DFT results

- α-cristobalite SiO2(101) with 4.9 single silanols per nm², Si atom (in C3H8ClOSi; bonded to O, C and Cl, and to O of the surface) of the adsorbed product of the step O-Si(nPr)Cl2* + H2O → O-Si(nPr)Cl(OH)* + HCl (earlier: Si(nPr)Cl3 binds at O-H and loses Cl as HCl), coverage 0.61 per nm²: PBEsol ΔSCF on r2SCAN+rVV10 geometries (remark: not checked against measurements; the product may have lower forms) core-level Si 2p3/2 binding-energy shift (relative to Si bonded to C and 3 Cl in gaseous Si(nPr)Cl3) -0.94 eV